{"formula": "8-formula-unit SrHfO3 perovskite supercell with 1 Zn substituted for Hf and 2 La for Sr", "case": "lowest-energy configuration found, zero stress, space group P1, pseudocubic axes a ≤ b ≤ c, single-domain response at 0 K and constant strain", "xc": "PBEsol", "remark": "the same calculation in r2SCAN+rVV10 missed its lab check", "minimum principal static relative permittivity": 28.4, "middle eigenvalue of ε_static": 28.8, "largest principal component of the total (electronic + ionic) static dielectric tensor": 31.4}
{"formula": "P diffusion along the coincidence interface between Cu (111) and the N-terminated (0001) face of WC-type TaN", "case": "commensurate 4:3 interface supercell, rotated 30°, TaN strained -0.6%/-0.6%", "xc": "RPBE", "remark": "the same calculation in r2SCAN missed its lab check; an idealized interface", "solute segregation energy from the preferred site in bulk copper (negative for binding) [eV]": -0.38}
{"formula": "Mo(110), with half a layer of O in threefold hollows (2×1)", "case": "band of the bend of OH bonded to three Mo (mixed with the Mo-O stretch of OH bonded to three Mo; the lower in wavenumber of 2 such; one mode per cell) at the reacting site after the step H2O → OH* + H* (H2O dissociates at a bond to H), 1.1 nm² cell", "xc": "PBEsol", "remark": "not checked against measurements; the product may have lower forms", "IR intensity per cell from the dynamic dipole normal to the surface [km/mol]": 4.9}
{"formula": "free-standing wurtzite (P6_3mc) ZnO(0001) slab with 7 cation layers", "case": "2×2 cell, with 2 × (OH⁻ added on the positive face and H⁺ added on the negative face), doped with 1 In for Zn and 1 N for O per 36 Å² cell, dopants in the outermost cation layer at the polarization's negative face", "xc": "r2SCAN on r2SCAN+rVV10 geometries", "remark": "the same calculation in r2SCAN+rVV10 missed its lab check", "segregation energy per In atom from the film center, negative if favored [eV per In]": -1.156}
{"formula": "bare amorphous Al2O3", "case": "C atom (bonded to 3 H and N; one of 2 alike) of intact adsorbed HNMe2, coverage 0.90 per nm²", "xc": "HSE06 ΔSCF on r2SCAN+rVV10 geometries", "remark": "one small patch, and a learned potential made the glass", "C 1s core-level binding energy (CLBE, from the surface's pre-adsorption vacuum level, aligned to one measured peak) [eV]": 292.35}
{"formula": "PF3 on nickel-terminated δ-Ni2Si(100) (axes b < a < c) with a pre-existing silicon coverage of 15.3 atoms per nm²", "case": "surface cell area 1.05 nm²", "xc": "r2SCAN+rVV10//rev-vdW-DF2", "remark": "the same calculation in rev-vdW-DF2 missed its lab check on clean surfaces", "adsorption energy, with more negative values meaning stronger binding [eV]": -0.36}
{"formula": "amorphous In-Zn mixed oxide with a molar In-to-Zn ratio of 1:2", "case": "Zn atom (neighbours O at 1.99, 1.99, 1.99 and 2.07 Å; H at 1.78 Å; nearest metal Zn at 2.93 Å; 1.78 Å from the defect) at an O vacancy with one H 2.9 Å away (charge -1; as H on metal; the missing O was bonded to 1 In and 3 Zn; the metals nearest to the vacant site are Zn at 1.5 Å, Zn at 1.6 Å, Zn at 1.9 Å, In at 2.7 Å and In at 2.9 Å)", "xc": "LAK ΔSCF on r2SCAN geometries", "remark": "not checked against measurements; a learned potential made the glass; metals trap two of the electrons, and in HSE06 such forms are almost never as stable as charge +1; without the cell's charged background, about 0.2 eV higher per unit of positive charge", "EB(Zn 2p) − ⟨EB(Zn 2p, defect-free film)⟩ [eV]": -0.17}
{"formula": "adsorbate-free Al(111)", "case": "surface Al atom (bonded to 6 Al, and to Cl of the adsorbate; 0.3 Å above the adsorbate-free surface's top heavy atom) beside the adsorbed product of the step SiCl4 → SiCl3* + Cl*, coverage = 0.91/nm2", "xc": "r2SCAN on r2SCAN+rVV10 geometries", "remark": "the product may have lower forms", "Bader charge on Al in the ground state [e]": 0.86, "Bader charge of Al with the core hole (hole charge included) [e]": -0.39}
{"formula": "a shorted capacitor of polar (Pca21) Hf0.5Zr0.5O2 (001) between Ti-ended TiN(111) electrodes", "case": "8 cation planes thick, ordered alloy, rock-salt TiN strained to fit the film, abrupt single-domain model, polarization counted from cubic fluorite, with 1/2 N added for each outermost cation at its top interface, polarized toward the top interface", "xc": "TASK on r2SCAN+rVV10 geometries", "remark": "not checked against measurements; a band edge is near the Fermi level in r2SCAN+rVV10, so carriers may spill into the film; electrons in the film probably pin an interface's barrier; the reference film became distorted at an interface", "ΔΦBn (top interface, vs. stoichiometric interface) [eV]": -0.29}
{"formula": "MgZn7Se8", "sg": "F-43m", "case": "interstitial Li, an ordered alloy, in the growth that favours it most, with chemical potentials relative to the elements of -1.29 eV for Li", "xc": "r2SCAN with HSE06 band edges + a hydrogenic model with r2SCAN's band mass", "remark": "a lower state may be missing; not checked against measurements", "defect formation energy at the valence band maximum (q = 0) [eV]": 1.35}
{"formula": "m-zirconium(IV) oxide", "case": "pair made of carbon substituting for oxygen and niobium substituting for zirconium, charge 0, spin 1/2, on the O site with 4 Zr at a mean 2.21 Å, about C1 symmetry, nucleus: Zr with 6 O at 2.04 to 2.32 Å and 1 C at 2.27 Å, 2.27 Å from the atom with the most spin", "xc": "PBEsol on HSE06 geometries", "remark": "this charge is never the stable one", "site spin magnetisation (Voronoi-cell integration) [electrons]": 0.028}
{"formula": "Mo2N (fcc metal with ordered N in half of its octahedral holes)(001) / fcc Rh(111) junction", "case": "from bottom to top, interface supercell of 5:15 surface cells, strain no more than 1.9%, close-packed rows 4° off those of the crystal before", "xc": "RPBE", "remark": "the same calculation in r2SCAN missed its lab check; an idealized interface", "W_adh for Mo2N (bottom)/Rh (top) [J m-2]": 2.77}
{"formula": "diamond-cubic germanium", "case": "substitutional ruthenium impurity, at the measured lattice, charge -1, spin 1/2, about C3v symmetry, nucleus: Ru with 4 Ge at 2.34 to 2.37 Å, part of the defect and with the most spin", "xc": "DD-PBE0 on HSE06 geometries", "remark": "not checked against measurements; sensitive to the k-mesh; rough, as it's sensitive to the k-mesh", "¹⁰¹Ru quadrupole coupling constant CQ [MHz]": -91.0}
{"formula": "clean MgO(100) surface", "case": "ordered monolayer of the thiol C8H18S (R-SH → RS* + H*, R = octyl, H* on a surface anion)", "xc": "r2SCAN+rVV10 on rev-vdW-DF2 geometries", "remark": "not checked against measurements; a small difference, which magnifies errors; at one density or more, protons moved, so the layer isn't quite the equation's product", "reaction energy per additional molecule as coverage goes from 3.25 to 3.79 nm⁻² (negative if favourable) [eV]": -0.4, "reaction energy per additional molecule as coverage goes from 3.79 to 4.55 nm⁻² (negative if favourable) [eV]": -2.0}
{"formula": "P-for-Si substitution in the near-interface region of SiO2 on polar-oriented 4H-SiC", "case": "2.3 Å into the amorphous SiO2 from interface 2, the C face, (000-1), of 4H-SiC against SiO2, at a site bonded to 1 C + 3 O", "xc": "HSE06", "remark": "one site in one model; shallow levels aren't counted; its depth differs with its charge", "charge state stable throughout the bandgap of 4H-SiC [e]": 1}
{"formula": "Sc in place of one Cu atom in the top plane of the Cu(110) surface", "xc": "BEEF-vdW on rescaled rev-vdW-DF2 geometries", "remark": "the same calculation in rev-vdW-DF2 missed its lab check on pure metals", "energy to replace one copper atom with scandium using the elemental solids as reservoirs [eV]": -0.50, "E_seg (vs. equivalent site 3.7 Å deep, negative when this site is preferred) [eV]": -0.31}